Calculated properties

| Compound | Space group | Functional | Calculated band gap [eV] |
|---|---|---|---|
| Pt4InP | P4/mmm | DFT-HSE06 | 0.00 |
| SrLa₄Se₅ | C2/m | r2SCAN+rVV10 | 0.00 |
| LiAl₂Br₈ | C2/m | DFT-HSE06 | 0.00 |
| Pb₂Cm₂O₇ | Fd-3m | DFT-HSE06 | 1.61 |